Simulation summary

compound & system & theory & remark & ⁶⁷Zn quadrupolar coupling constant C_Q [MHz] \\
\hline
low-density amorphous InGaZnO4 (5.24 g/cm³) & Zn atom (bonded to 4 O; 2.45 Å from the defect) at interstitial H (charge -1; as H on metal; nearest metals In at 1.8 Å, Zn at 2.0 Å, Zn at 2.4 Å, Zn at 2.5 Å and In at 3.2 Å) & HSE06 on r²SCAN geometries & such values missed their lab check; a learned potential made the glass; usually not the lowest form at this charge & 22.6 \\